the reaction Rh(acac)(cod)(g) + 3/4 (CH3)3CNH2(g) → Rh(s) + 15/4 CH3CHCH2(g) + 2 CH2CO(g) + 3/4 HCN(g), acac: acetylacetonate, cod: 1,5-cyclooctadiene by optB88-vdW//rev-vdW-DF2 (remark: this method missed its lab check, putting depositions too far uphill) → electronic reaction energy 5.10 eV, reaction free energy with each gas at 1 bar (200 °C) 0.21 eV, reaction free energy with each gas at 1 bar (300 °C) -0.70 eV, reaction free energy with each gas at 1 bar (400 °C) -1.60 eV